Computed values

Q: What does HSE06-D3(BJ)//r²SCAN+rVV10 give for the etch step *InF2 + HF(g) → *InF2-F + H (on 1 O), where F is shared with In and In (HF splitting its H-F bond; once the site has reacted with 2 HF) on bare bixbyite In2O3(111) (1.78 nm² cell) (remark: not checked against measurements; an adsorbed atom ends beneath the surface; other bonds change too)?
A: The energy of the same dissociation relative to the separated reactants, product in its lowest-energy structure found even if bonded otherwise than in the equation is -0.66 eV.

Q: What does HSE06-D3(BJ)//r²SCAN+rVV10 give for the etch step Cl2(g) → Cl (on 1 O) + Cl (on 3 Y) (Cl2 breaking its Cl-Cl bond) on Y2O3(111) (bixbyite, Ia-3, clean surface) (lateral cell size: 1.94 nm²) (remark: not checked against measurements)?
A: The energy of the same dissociation relative to the separated reactants, product in its lowest-energy structure found even if bonded otherwise than in the equation is -2.73 eV.

Q: What does HSE06-D3(BJ)//r²SCAN+rVV10 give for the etch step HBr(g) → Br (on 1 Si) + H (on 1 N) (HBr splitting its H-Br bond, starting over Si and N) on pristine β-Si3N4(10-10) (lateral cell size: 1.32 nm²) (remark: not checked against measurements; other bonds change too)?
A: The energy of the same dissociation relative to the separated reactants, product in its lowest-energy structure found even if bonded otherwise than in the equation is -4.30 eV.

Q: What does rev-vdW-DF2//r²SCAN+rVV10 give for the etch step *ZnF + HCl(g) → *ZnF-Cl + H (on 1 F), where Cl is shared with Zn (HCl splitting its H-Cl bond) on fluorinated wurtzite ZnO(0001), with 5.6 bridging F per nm² (at a site with one Zn that starts bonded to O at 1.93, O at 1.93, O at 1.94 and F at 2.07 Å, 1.08 nm² cell) (remark: not checked against measurements; other bonds change too; the polar slab has an unscreened field)?
A: The energy of the same dissociation relative to the separated reactants, product in its lowest-energy structure found even if bonded otherwise than in the equation is -1.23 eV.

Q: What does rev-vdW-DF2//r²SCAN+rVV10 give for the etch step ClF3(g) → ClF (near the surface, with no covalent bond to it) + F (on 1 Hf) + F (on 1 O) (ClF3 breaking its Cl-F bond) on bare amorphous HfO2 (1.19 nm² cell) (remark: not checked against measurements; one patch of a glass that a learned potential made)?
A: The energy of reaction ΔEr for the same dissociation to the most energetically favorable product found (referenced to separated reactants, bonding not necessarily as written) is -2.71 eV.